{"compound": "C34H28N4", "space_group": "C2/m", "method": "r2SCAN+D3(BJ)", "remark": "without LO-TO splitting", "top zone-centre optical mode [cm^-1]": 3227}
{"compound": "PtPd3Ni4", "space_group": "I4/mmm", "method": "GGA-PBEsol", "remark": "without LO-TO splitting", "top zone-centre optical mode [cm^-1]": 256}
{"compound": "Ba7Y3O2", "space_group": "Cmmm", "method": "GGA-PBEsol", "remark": "without LO-TO splitting", "top zone-centre optical mode [cm^-1]": 213}
{"compound": "V3Pt5 intermetallic", "space_group": "P4/mmm", "method": "GGA-PBEsol", "remark": "without LO-TO splitting", "top zone-centre optical mode [cm^-1]": 316}